SrCo3Rh2P2 (space group Cm, no. 8) by GGA-PBEsol → E_form -0.56 eV/atom
ordered Cs0.2K0.8H (space group C2/m, no. 12) by r²SCAN → E_form -0.27 eV/atom
ScSbTe3 (space group Pnma, no. 62) by PET-OMat-S (machine-learned potential) → E_form -0.66 eV/atom
Ag3Te2 (space group P-421m) by AM05 (remark: doubtful: it includes the strain energy of another functional's geometry) → E_form 0.05 eV/atom
Ti10BC5Si4 (space group P2/m, no. 10) by HSE (remark: doubtful: it includes the strain energy of another functional's geometry) → E_form -0.90 eV/atom
La2Y2Hf3 (space group Amm2) by r²SCAN → E_form 0.18 eV/atom
ZrCo2P2 (space group I4/mmm, no. 139) by GGA-PBEsol → E_form -1.06 eV/atom
InGeGaTe3 (space group P3m1, no. 156) by MS1 (remark: doubtful: it includes the strain energy of another functional's geometry) → E_form -0.16 eV/atom
CrNi5 (space group Amm2, no. 38) by r²SCAN (remark: doubtful: it includes the strain energy of another functional's geometry) → E_form 0.11 eV/atom
CuAs2Se (space group P3m1, no. 156), isolated sheet, layer number N = 1 by r2SCAN+D3(BJ) → E_form 0.10 eV/atom
PbCdOCl2 (space group P21/c) by MACE-MPA-0 (machine-learned potential) → E_form -1.29 eV/atom
IrPt8 (space group I4/mmm, no. 139) by GGA-PBEsol → E_form 0.04 eV/atom
TiMn2O6 (space group P-31m, no. 162) by r²SCAN (remark: not the ground state) → E_form -2.45 eV/atom
CaCdI4 (space group C2/m, no. 12), isolated sheet, layer number N = 1 by r2SCAN+D3(BJ)+SOC → E_form -1.45 eV/atom
CaMgP2Te5Se (space group P1, no. 1) by r2SCAN+D3(BJ) → E_form -0.58 eV/atom
TiTaMo4 (space group Cmmm, no. 65) by r2SCAN+SOC (remark: doubtful: it includes the strain energy of another functional's geometry) → E_form -0.18 eV/atom
Fe5B2 (space group Cmmm) by HSE (remark: doubtful: it includes the strain energy of another functional's geometry) → E_form -0.13 eV/atom
Co8NiPt2 (space group Cm, no. 8) by GGA-PBEsol → E_form -0.02 eV/atom
BeCu3Se2Te2 (space group C2, no. 5) by GGA-PBEsol → E_form -0.16 eV/atom
ordered Mg0.5Zn0.5InSn (space group Ibam, no. 72) by PET-MAD-S 1.6 (machine-learned potential) → E_form 0.00 eV/atom
ordered Cd2Se0.5S0.5Po (space group I-4, no. 82) by GGA-PBEsol → E_form -0.37 eV/atom
Ca6Cu2Au (space group P-31m, no. 162) by LDA (remark: doubtful: it includes the strain energy of another functional's geometry) → E_form -0.15 eV/atom
MgCu2SiS2Te2 (space group Fmm2) by LAK (remark: doubtful: it includes the strain energy of another functional's geometry) → E_form -0.55 eV/atom
Mg2CoBr6 (space group P-31m), sheet, 1 layer by rev-vdW-DF2 → E_form -1.29 eV/atom
TiIrGe (space group P-6m2, no. 187) by r2SCAN+SOC (remark: doubtful: it includes the strain energy of another functional's geometry) → E_form -0.75 eV/atom
MgGa2Al2 (space group I4/mmm) by rMS-RPBEl (remark: doubtful: it includes the strain energy of another functional's geometry) → E_form -0.03 eV/atom
CuRe2Co3Si3 (space group Amm2, no. 38) by MACE-MPA-0 (machine-learned potential) (remark: doubtful: it relaxed to a cell whose proportions differ from the given one's by over 8%) → E_form -0.25 eV/atom
ordered Mg0.8Hg0.2Se0.2Te0.8 (space group I-4, no. 82) by PBEsol+D3 → E_form -0.73 eV/atom
UHg2 (space group P6/mmm) by MACE-MPA-0 (machine-learned potential) → E_form 0.13 eV/atom [expt.: formation enthalpy = -3.9 kcal/mol, or -0.0564 eV/atom]
MnCo4Ga5 (space group P4/mmm) by LDA (remark: doubtful: it includes the strain energy of another functional's geometry) → E_form -0.27 eV/atom
MgCd2Y3Cu3 (space group Amm2, no. 38) by LDA (remark: doubtful: it includes the strain energy of another functional's geometry) → E_form -0.29 eV/atom
zinc aluminate (space group Cmcm, no. 63) by SevenNet-0+D3(BJ) (machine-learned potential) → E_form -2.58 eV/atom [expt.: ZnAl2O4 (Fd-3m): formation enthalpy = -2071 kJ/mol (298 K)]